PdCo$_{5}$ in P$\bar{3}$m1, under an applied pressure of 5 GPa; PBEsol+SOC; density of states within about 0.2 eV of the Fermi level 1.121 states/eV per atom; largest spin moment on one atom 1.730 μB; largest orbital moment on one atom, in size 0.086 μB
Pb$_{2}$Hg$_{2}$TeSe$_{3}$ in Fmm2; DFT (PBEsol); volume 35 Å³/atom
Pt$_{2}$Ta$_{2}$Sr in I4/mmm; MS1; density of states within about 0.2 eV of the Fermi level 0.644 states/eV per atom
AlGaAsSb in P3m1; TASK; calculated smallest direct gap 0.443 eV
Te2As2S in R-3m; PET-OMat-S+D3(BJ) (machine-learned potential) (remark: without LO-TO splitting); highest zone-center phonon frequency 249 cm-1
AuNa$_{4}$Br$_{3}$ in Cmmm; GAM; volume 29 Å³/atom
K3Mg2BiO6 in C2/m; r2SCAN meta-GGA; calculated smallest direct gap 2.745 eV
Ba$_{4}$N$_{2}$HBr in R$\bar{3}$m, biaxially strained by -1.5% in the (0001) plane; r2SCAN meta-GGA; strain normal to the (0001) plane 1.043 %
InGa2N2Sb in Imm2; optB88-vdW; density of states within about 0.4 eV of the Fermi level 0.199 states/eV per atom
CdMg$_{3}$Te$_{4}$ in P$\bar{4}$3m, under an applied pressure of 1 GPa; DFT (PBEsol) (remark: without LO-TO splitting); highest zone-center phonon frequency 276 cm-1
NbHfAl in Imma; r2SCAN meta-GGA; volume 19 Å³/atom
MoW$_{2}$S$_{5}$Te in P3m1; r2SCAN+D3(BJ); hole mass (harmonic mean over directions) 0.979 m_e